At the DFT (r2SCAN) level, Sc4Rh3Ir (I4/mmm) shows a Sc 3d projected DOS at the Fermi level (states/eV per Sc atom) of 0.17, a Rh 4d projected DOS at the Fermi level (states/eV per Rh atom) of 0.26 and an Ir 5d projected DOS at the Fermi level (states/eV per Ir atom) of 0.21.
According to DFT (r2SCAN), NbRuSn (P-62m) has a Nb 4d projected DOS at the Fermi level (states/eV per Nb atom) of 0.56, a Ru 4d projected DOS at the Fermi level (states/eV per Ru atom) of 0.43, a Sn 5s projected DOS at the Fermi level (states/eV per Sn atom) of 0.004 and a Sn 5p projected DOS at the Fermi level (states/eV per Sn atom) of 0.12.
At the DFT (r2SCAN) level, Sc2Mn4Fe3C3 (C2/c) shows a Sc 3d projected DOS at the Fermi level (states/eV per Sc atom) of 0.34, a Mn 3d projected DOS at the Fermi level (states/eV per Mn atom) of 0.51, a Fe 3d projected DOS at the Fermi level (states/eV per Fe atom) of 0.59 and a C 2p projected DOS at the Fermi level (states/eV per C atom) of 0.16.
According to DFT (r2SCAN), Ca2Ge3 (Cmcm) has a Ca 3d projected DOS at the Fermi level (states/eV per Ca atom) of 0.25, a Ge 4s projected DOS at the Fermi level (states/eV per Ge atom) of 0.072 and a Ge 4p projected DOS at the Fermi level (states/eV per Ge atom) of 0.30.
At the r2SCAN+rVV10 level, CsUSeS (#160) shows a U 6d projected DOS at the Fermi level (states/eV per U atom) of 0.084, a U 5f projected DOS at the Fermi level (states/eV per U atom) of 0.29, a Se 4p projected DOS at the Fermi level (states/eV per Se atom) of 0.027 and a S 3p projected DOS at the Fermi level (states/eV per S atom) of 0.024.
At the DFT (r2SCAN) level, PrZn₂ (#74) shows a Pr 5d projected DOS at the Fermi level (states/eV per Pr atom) of 1.48 and a Zn 3d projected DOS at the Fermi level (states/eV per Zn atom) of 0.014.
At the DFT (r2SCAN) level, TaMn₂Co₃ (#65) shows a Ta 5d projected DOS at the Fermi level (states/eV per Ta atom) of 0.43, a Mn 3d projected DOS at the Fermi level (states/eV per Mn atom) of 0.19 and a Co 3d projected DOS at the Fermi level (states/eV per Co atom) of 0.16.
At the DFT (r2SCAN) level, MoFe₁₁C₄ (#1) shows a Mo 4d projected DOS at the Fermi level (states/eV per Mo atom) of 0.69, a Fe 3d projected DOS at the Fermi level (states/eV per Fe atom) of 0.60 and a C 2p projected DOS at the Fermi level (states/eV per C atom) of 0.17.
According to DFT (r2SCAN), MnPt₃Al₂ (#74) has a Mn 3d projected DOS at the Fermi level (states/eV per Mn atom) of 0.26, a Pt 5d projected DOS at the Fermi level (states/eV per Pt atom) of 0.24 and an Al 3p projected DOS at the Fermi level (states/eV per Al atom) of 0.25.
At the DFT (r2SCAN) level, Pd7InSb2As2 (I4/mmm) shows a Pd 4d projected DOS at the Fermi level (states/eV per Pd atom) of 0.17, an In 5s projected DOS at the Fermi level (states/eV per In atom) of 0.11, an In 5p projected DOS at the Fermi level (states/eV per In atom) of 0.19, a Sb 5s projected DOS at the Fermi level (states/eV per Sb atom) of 0.070, a Sb 5p projected DOS at the Fermi level (states/eV per Sb atom) of 0.48 and an As 4s projected DOS at the Fermi level (states/eV per As atom) of 0.016.
According to DFT (r2SCAN), La₂NiCu₃Sb₄ (#115) has a La 5d projected DOS at the Fermi level (states/eV per La atom) of 0.20, a La 4f projected DOS at the Fermi level (states/eV per La atom) of 0.10, a Ni 3d projected DOS at the Fermi level (states/eV per Ni atom) of 0.30, a Cu 3d projected DOS at the Fermi level (states/eV per Cu atom) of 0.063, a Sb 5s projected DOS at the Fermi level (states/eV per Sb atom) of 0.028 and a Sb 5p projected DOS at the Fermi level (states/eV per Sb atom) of 0.24.
According to DFT (r2SCAN), YSc₄Rh₂ (#11) has an Y 4d projected DOS at the Fermi level (states/eV per Y atom) of 0.95, a Sc 3d projected DOS at the Fermi level (states/eV per Sc atom) of 1.04 and a Rh 4d projected DOS at the Fermi level (states/eV per Rh atom) of 0.26.
According to DFT (r2SCAN), La₃CoSn₂ (#62) has a La 5d projected DOS at the Fermi level (states/eV per La atom) of 0.57, a La 4f projected DOS at the Fermi level (states/eV per La atom) of 0.055, a Co 3d projected DOS at the Fermi level (states/eV per Co atom) of 0.56, a Sn 5s projected DOS at the Fermi level (states/eV per Sn atom) of 0.007 and a Sn 5p projected DOS at the Fermi level (states/eV per Sn atom) of 0.20.
At the DFT (r2SCAN) level, PdSnP (#14) shows a Pd 4d projected DOS at the Fermi level (states/eV per Pd atom) of 0.089, a Sn 5s projected DOS at the Fermi level (states/eV per Sn atom) of 0.021, a Sn 5p projected DOS at the Fermi level (states/eV per Sn atom) of 0.099 and a P 3p projected DOS at the Fermi level (states/eV per P atom) of 0.18.
According to DFT (r2SCAN), SrIrO₃ (#15) has a Sr 4d projected DOS at the Fermi level (states/eV per Sr atom) of 0.039, an Ir 5d projected DOS at the Fermi level (states/eV per Ir atom) of 1.09 and an O 2p projected DOS at the Fermi level (states/eV per O atom) of 0.22.
At the DFT (r2SCAN) level, BaCoRuGe₂ (#119) shows a Ba 5d projected DOS at the Fermi level (states/eV per Ba atom) of 0.28, a Co 3d projected DOS at the Fermi level (states/eV per Co atom) of 0.79, a Ru 4d projected DOS at the Fermi level (states/eV per Ru atom) of 0.61, a Ge 4s projected DOS at the Fermi level (states/eV per Ge atom) of 0.038 and a Ge 4p projected DOS at the Fermi level (states/eV per Ge atom) of 0.20.
According to DFT (r2SCAN), HfPt₂Cu (#59) has a Hf 5d projected DOS at the Fermi level (states/eV per Hf atom) of 0.59, a Pt 5d projected DOS at the Fermi level (states/eV per Pt atom) of 0.16 and a Cu 3d projected DOS at the Fermi level (states/eV per Cu atom) of 0.10.
According to DFT (r2SCAN), Ni6InSi (P4/mmm) has a Ni 3d projected DOS at the Fermi level (states/eV per Ni atom) of 0.54, an In 5s projected DOS at the Fermi level (states/eV per In atom) of 0.12, an In 5p projected DOS at the Fermi level (states/eV per In atom) of 0.12 and a Si 3p projected DOS at the Fermi level (states/eV per Si atom) of 0.17.
At the DFT (r2SCAN) level, Y₇Ru₂Te₂ (#44) shows an Y 4d projected DOS at the Fermi level (states/eV per Y atom) of 0.56, a Ru 4d projected DOS at the Fermi level (states/eV per Ru atom) of 0.31, a Te 5s projected DOS at the Fermi level (states/eV per Te atom) of 0.007 and a Te 5p projected DOS at the Fermi level (states/eV per Te atom) of 0.075.
According to DFT (r2SCAN), Gd₂Cu₂Tl (#65) has a Gd 5d projected DOS at the Fermi level (states/eV per Gd atom) of 0.98, a Gd 4f projected DOS at the Fermi level (states/eV per Gd atom) of 0.046, a Cu 3d projected DOS at the Fermi level (states/eV per Cu atom) of 0.10, a Tl 6s projected DOS at the Fermi level (states/eV per Tl atom) of 0.036 and a Tl 6p projected DOS at the Fermi level (states/eV per Tl atom) of 0.59.
According to DFT (r2SCAN), Zr3Ni4Si4 (Immm) has a Zr 4d projected DOS at the Fermi level (states/eV per Zr atom) of 0.22, a Ni 3d projected DOS at the Fermi level (states/eV per Ni atom) of 0.25 and a Si 3p projected DOS at the Fermi level (states/eV per Si atom) of 0.10.
At the DFT (r2SCAN) level, V₂Mn₂Ga (#107) shows a V 3d projected DOS at the Fermi level (states/eV per V atom) of 0.33, a Mn 3d projected DOS at the Fermi level (states/eV per Mn atom) of 0.19, a Ga 4s projected DOS at the Fermi level (states/eV per Ga atom) of 0.032 and a Ga 4p projected DOS at the Fermi level (states/eV per Ga atom) of 0.11.
According to DFT (r2SCAN), BaMgAlSn2 (I-4m2) has a Ba 5d projected DOS at the Fermi level (states/eV per Ba atom) of 0.45, an Al 3p projected DOS at the Fermi level (states/eV per Al atom) of 0.24, a Sn 5s projected DOS at the Fermi level (states/eV per Sn atom) of 0.076 and a Sn 5p projected DOS at the Fermi level (states/eV per Sn atom) of 0.48.
At the DFT (r2SCAN) level, Li₂IrO₄ (#12) shows an Ir 5d projected DOS at the Fermi level (states/eV per Ir atom) of 0.61 and an O 2p projected DOS at the Fermi level (states/eV per O atom) of 0.20.
At the DFT (r2SCAN) level, Ba₂MgAl₇ (#115) shows a Ba 5d projected DOS at the Fermi level (states/eV per Ba atom) of 0.27 and an Al 3p projected DOS at the Fermi level (states/eV per Al atom) of 0.20.
According to DFT (r2SCAN), TaMoIrPt (#47) has a Ta 5d projected DOS at the Fermi level (states/eV per Ta atom) of 0.34, a Mo 4d projected DOS at the Fermi level (states/eV per Mo atom) of 0.77, an Ir 5d projected DOS at the Fermi level (states/eV per Ir atom) of 0.27 and a Pt 5d projected DOS at the Fermi level (states/eV per Pt atom) of 0.19.
According to r2SCAN+rVV10, CaLa₂AlN (#123) has a Ca 3d projected DOS at the Fermi level (states/eV per Ca atom) of 0.17, a La 5d projected DOS at the Fermi level (states/eV per La atom) of 0.43, a La 4f projected DOS at the Fermi level (states/eV per La atom) of 0.032, an Al 3p projected DOS at the Fermi level (states/eV per Al atom) of 0.52 and a N 2p projected DOS at the Fermi level (states/eV per N atom) of 0.019.
According to DFT (r2SCAN), BaAu₂Zn₂In (#164) has a Ba 5d projected DOS at the Fermi level (states/eV per Ba atom) of 0.74, an Au 5d projected DOS at the Fermi level (states/eV per Au atom) of 0.073, a Zn 3d projected DOS at the Fermi level (states/eV per Zn atom) of 0.008, an In 5s projected DOS at the Fermi level (states/eV per In atom) of 0.055 and an In 5p projected DOS at the Fermi level (states/eV per In atom) of 0.65.
According to DFT (r2SCAN), Mn₂CoZn (#99) has a Mn 3d projected DOS at the Fermi level (states/eV per Mn atom) of 0.31, a Co 3d projected DOS at the Fermi level (states/eV per Co atom) of 0.32 and a Zn 3d projected DOS at the Fermi level (states/eV per Zn atom) of 0.014.
At the r2SCAN+rVV10 level, NaCl-type holmium monobismuthide shows a Ho 5d projected DOS at the Fermi level (states/eV per Ho atom) of 0.14, a Bi 6s projected DOS at the Fermi level (states/eV per Bi atom) of 0.001 and a Bi 6p projected DOS at the Fermi level (states/eV per Bi atom) of 0.082.
At the r2SCAN+rVV10 level, Nb₂PdTe₅ (#12) shows a Pd 4d projected DOS at the Fermi level (states/eV per Pd atom) of 0.23, a Nb 4d projected DOS at the Fermi level (states/eV per Nb atom) of 0.69, a Te 5s projected DOS at the Fermi level (states/eV per Te atom) of 0.011 and a Te 5p projected DOS at the Fermi level (states/eV per Te atom) of 0.19.
According to DFT (r2SCAN), Zr₅BiAs₂ (#140) has a Zr 4d projected DOS at the Fermi level (states/eV per Zr atom) of 0.68, a Bi 6s projected DOS at the Fermi level (states/eV per Bi atom) of 0.009, a Bi 6p projected DOS at the Fermi level (states/eV per Bi atom) of 0.053, an As 4s projected DOS at the Fermi level (states/eV per As atom) of 0.008 and an As 4p projected DOS at the Fermi level (states/eV per As atom) of 0.083.